Calculated properties

compound	space group	functional	remark	energy relative to the composition-weighted average of CsF and KF in their Fm3̄m forms [meV atom⁻¹]
CsF₂K	P4/mmm	DFT (PBEsol)	doubtful: the cell and its end members may not have kept one structure	50.76